Computed values

Task: estimate the r²SCAN on r²SCAN+rVV10 geometries result for a freestanding anatase-phase (I41/amd) TiO2 nanosheet with (001) faces and 3 cation layers (bare) (remark: not checked against measurements; these methods wrongly put other TiO2 phases below rutile).
Answer: total energy minus that of the bulk rutile (P42/mnm) phase 653.1 meV per cation and relative energy of the corresponding bulk phase (bulk rutile, P42/mnm, taken as zero) -42.5 meV per cation